At the r²SCAN level, calcium thiogallate (CaGa2S4) (space group Fddd) shows an electron Fröhlich coupling constant of 1.54, a polaron binding energy for electrons of 57 meV, an electron polaron effective mass of 0.87 m0, an αh of 1.96, a polaronic binding energy of a hole of 73 meV and a hole polaron effective mass of 1.5 m0.
According to r²SCAN+rVV10 and r²SCAN, In2Se3 (space group Cc) has an electron Fröhlich coupling constant of 0.554, a polaron binding energy for electrons of 11 meV, an electron polaron effective mass of 0.15 m0, an αh of 1.11, a polaronic binding energy of a hole of 23 meV and a mean LO phonon frequency ωLO of 19 meV.
At the r²SCAN level, Zn2TeS (space group P-4m2) shows an electron Fröhlich coupling constant of 0.407, a polaron binding energy for electrons of 14 meV, an electron polaron effective mass of 0.18 m0, an αh of 0.705, a polaronic binding energy of a hole of 24 meV and a hole polaron effective mass of 0.50 m0.
At the r²SCAN level, trigonal Cr2NaK3O8 shows an electron Fröhlich coupling constant of 14.6 and a mean LO phonon frequency ωLO of 27 meV.